Calculated properties

Compound  Symmetry  Method  Remark  Formation energy [eV per atom]
Pb2SSe  P4/nmm  DFT-PBE  doubtful: it includes the strain energy of another functional's geometry  -0.5
HfSnS₄  #7  DFT-PBEsol  -  -0.9
Zn₃CdSe₄O₁₂  #2  PBE+D3  doubtful: it includes the strain energy of another functional's geometry  -1.1
Ga₃Al₂As₄Sb  #160  PET-MAD-S 1.6 (machine-learned potential)  -  -0.4
Ge₂PbSiN₄O₂  #1  MACE-MPA-0+D3(BJ) (machine-learned potential)  -  -0.7
GeSi7  C2/m  PBE+rVV10L  doubtful: it includes the strain energy of another functional's geometry  0.0
TiSiO₄  #109  DFT-PBE  -  -2.7
NaIn  Fd-3m  DFT (LDA)  doubtful: it includes the strain energy of another functional's geometry  -0.2